First-principles data

Calculations on SrAlGe (P-6m2) with PET-MAD-S 1.6 (machine-learned potential) yield a heat of formation of -0.6 eV/atom.
Calculations on titanium nitride with PBEsol yield a heat of formation of -2.0 eV/atom. As measured, it has a formation enthalpy of -336.6 kJ/mol, or -1.744 eV/atom (face-centred cubic, 298 K).
With PET-MAD-S 1.6 (machine-learned potential), we obtain for Cd2InGa3S8 (C2) a heat of formation of -0.8 eV/atom.
Calculations on WV<sub>2</sub>RuO<sub>10</sub> (Pmn2<sub>1</sub>) with r2SCAN yield a heat of formation of -1.9 eV/atom.
Calculations on a 2D sheet of VTiS<sub>4</sub> (P2/m) (layer number N = 1) with PBE+D3(BJ) yield a heat of formation of -1.1 eV/atom.
Calculations on Sn<sub>4</sub>Ni<sub>3</sub>Au (P2/m) with PBEsol yield a heat of formation of -0.3 eV/atom.
Calculations on AlGaSbAs (I2<sub>1</sub>2<sub>1</sub>2<sub>1</sub>) with PET-OMAD-S (machine-learned potential) yield a heat of formation of -0.2 eV/atom.
With PBE, we obtain for Zn<sub>2</sub>HgSeTe<sub>2</sub> (P3m1) (remark: doubtful: it includes the strain energy of another functional's geometry) a heat of formation of -0.3 eV/atom.
Calculations on Mn<sub>2</sub>SrBaO<sub>6</sub> (P-6m2) with PBEsol (remark: not the ground state) yield a heat of formation of -2.3 eV/atom.
With MACE-MPA-0+D3(BJ) (machine-learned potential), we obtain for Hf<sub>2</sub>CuLiSe<sub>5</sub> (Cmcm) a heat of formation of -1.2 eV/atom.
Calculations on Si3C2Ge (C2) with PBE+D3(BJ) (remark: doubtful: it includes the strain energy of another functional's geometry) yield a heat of formation of 0.2 eV/atom.
With PBEsol, we obtain for AlGaO3 (Cm) a heat of formation of -2.5 eV/atom.